With LDA, we obtain for GaAlSbAs (space group Pm) (remark: doubtful: the gap is so narrow that the bands may be inverted) a m_h* (harmonic average over directions) of 0.096 m0.

With SCAN, we obtain for RbKPtCl6 (space group F-43m) a m_h* (harmonic average over directions) of 2.643 m0.